Calculated properties

BaCa2 in Fd-3m by r2SCAN -> barium 5p occupation number per atom 6.0, band center ε_5p − E_F of occupied Ba states -14.73 eV
Ba2InSn3 in Cm by r2SCAN -> barium 5p occupation number per atom 6.0, band center ε_5p − E_F of occupied Ba states -13.99 eV, indium 5s occupation number per atom 1.3, band center ε_5s − E_F of occupied In states -5.46 eV, indium 5p occupation number per atom 2.4, band center ε_5p − E_F of occupied In states -2.30 eV
Sr3NI3 in C2/m by r2SCAN+rVV10 -> calculated band gap 2.14 eV
Ba2ZnMoN4 in Pmmn by r2SCAN -> conduction-band density-of-states effective mass 1.2 m_0, conduction band effective density of states N_c at 300 K 3.2e+19 cm⁻³, energy separation to the next conduction band 0.83 eV, hole effective mass 2.7 m_0, m_dh* 4.1 m_0, N_V (300 K) 2.1e+20 cm⁻³